DFT results

HfTiZnGa in I-4m2 | DFT-PBEsol | E_form -0.4 eV per atom
(10-10) YSc2Pd4In surface in R-3m, film 4.0 angstroms in thickness | DFT (r2SCAN) | surface energy per unit area 1.3 J/m^2